Simulation summary

Compound, Case, Functional, Remark, Result
"(111) surface of copper, initially bare, with 6.1 bromine atoms added per square nanometer", "recoil ejection of Br from the surface, kick along the outward normal to the Br atom, which has 3 Br-Cu bonds to the surface and is outermost, 0.66 nm² cell at 0 K", PBEsol on r2SCAN geometries, the same calculation in r2SCAN missed its lab check on differences between elements' cohesive energies, single-point removal energy of neutral Br with no geometry optimization 3.39 eV
low-density amorphous InGaZnO4 (5.24 g/cm³), "Zn atom (bonded to 3 O and 1 H; to 3 O without the defect; 1.75 Å from the defect) at interstitial H (charge -1; as H on metal; nearest metals Zn at 1.7 Å, Zn at 1.8 Å, Ga at 3.3 Å, In at 3.5 Å and In at 3.6 Å)", LAK on r2SCAN geometries, such values missed their lab check; a learned potential made the glass; usually not the lowest form at this charge; includes a lasting rearrangement of the glass, ⁶⁷Zn C_Q 17.3 MHz
the reaction CH2C(O)CHC(CH2)O* → CH2C(CH)O* + CH2CO* on Ni(111), -, harmonic transition-state theory on optB88-vdW//rev-vdW-DF2, the same calculation in rev-vdW-DF2 missed its lab check on barriers, base-10 logarithm of the forward reaction rate constant in s⁻¹ at 200 °C 1.5; base-10 logarithm of the forward reaction rate constant in s⁻¹ at 300 °C 3.7; base-10 logarithm of the forward reaction rate constant in s⁻¹ at 400 °C 5.2; log10 of the backward rate constant in site⁻¹ s⁻¹ at 300 °C and unit coverages 10.0
reaction RuF* → Ru* + F* on Ru(0001) precovered with 9.8 NH per nm², 1.02 nm² cell, RPBE//rev-vdW-DF2, "the barrier may be too high, as the path starts above the reactants' lowest state", "forward barrier Ea,fwd, referenced to the adsorbed reactant 1.77 eV; change in apparent activation energy relative to the clean surface, both measured from the gas phase 1.61 eV"
"initially bare Si0.5Ge0.5(100), with buckled dimers (p(2×2)), after adsorbing 4.9 HCl per nm²", "removal of one surface atom as SiCl3(g), 1.23 nm² cell", rev-vdW-DF2//r2SCAN+rVV10, "not checked against measurements; a rebuilt layer, which a real surface needn't reach; an upper bound; one random arrangement of the alloy", "energy cost of removal at the easiest site found, with any ligands abstracted from the surface 2.85 eV"
short-circuited Pt(001)/KNbO3(001)/Pt(001) capacitor with a tetragonal P4mm film, "17 cation planes thick, ending in NbO2, fcc Pt strained to fit the film, abrupt single-domain model, planes counted from the interface that the polarization points away from", r2SCAN+rVV10, not checked against measurements, DOS at the Fermi level in cation layer 7 0.013 per eV per cation; DOS at the Fermi level in cation layer 8 0.00048 per eV per cation; DOS at the Fermi level in cation layer 9 0.049 per eV per cation; DOS at the Fermi level in cation layer 10 0.0013 per eV per cation; DOS at the Fermi level in cation layer 11 0.12 per eV per cation; DOS at the Fermi level in cation layer 12 0.0028 per eV per cation
gas-phase formation of the bare Re⁺ ion via e⁻ + Re(OH) → Re⁺ + OH + 2e⁻, -, CCSD(T)//ωB97X-D3(BJ), "not checked against measurements; includes a large, rough spin-orbit shift", minimum energy thermochemically required for the reaction at 0 K 11.13 eV
wurtzite GaN co-doped with Mg (4.17% of cation sites) and Nb (2.08% of cation sites), "stress-free, one quasi-random Ga45Mg2NbN48 cell", hybrid DFT (HSE06), this method missed its lab check, computed E_gap (counting any defect levels) 3.2 eV
bare tungsten(110), "reaction [C5H13O2Si]* + Mo(CO)6 → [C5H13O2Si]Mo(CO)5* + CO at a full inhibitor layer of trimethoxy(propyl)silane (bound by Si(nPr)(OMe)3 → SiC5H13O2* + CH2O* + ½ H2; 2.0 per nm²), 1.48 nm² cell, gas at 10 Pa", transition-state theory on optB88-vdW//r2SCAN+rVV10, not checked against measurements; an unconfirmed saddle; the separated products may be too high; with estimated vibrations, "log10 of the net rate per site in s⁻¹ at 150 °C, ignoring competing reactions -12.8; log10 of the net rate per site in s⁻¹ at 250 °C, ignoring competing reactions -10.9; log10 of the net rate per site in s⁻¹ at 350 °C, ignoring competing reactions -9.5"
beta-silicon nitride, "O-O pair (O_{i}–O_{i}), charge -1, spin 1/2, about C1 symmetry, nucleus: N with 1 N at 1.36 Å and 2 Si at 1.73 to 1.75 Å, 1.36 Å from the atom with the most spin", DD-PBE0 on HSE06 geometries, "the sign means little, as η is near 1", quadrupolar coupling constant CQ for nitrogen-14 -4.72 MHz
"CNH* on Si-terminated TiSi2(021) (C49 phase, cell with a < c < b)", -, rev-vdW-DF2, -, q_ads (Bader) -1.85 e; ΔΦ (after minus before adsorption) at one adsorbate per 1.36 nm² -0.27 eV; largest harmonic frequency of the adsorbed species 3370 cm^-1
ZrO2 in the amorphous state, one N2 molecule, transition-state theory on r2SCAN+rVV10, "not checked against measurements; a learned potential made the glass; for the intact gas, which may also react with the glass; uncertain by an order of magnitude or more; a real film may be far more permeable; in some cells one of the path's saddles is unconfirmed, so the barrier may be too low, or a lower path may be missing", "log10 permeability in mol/(m s Pa) at 25 °C (dilute-gas limit, median of 5 cells) -98.2; log10 permeability in mol/(m s Pa) at 200 °C (dilute-gas limit, median of 5 cells) -67.8; log10 permeability in mol/(m s Pa) at 400 °C (dilute-gas limit, median of 5 cells) -52.3"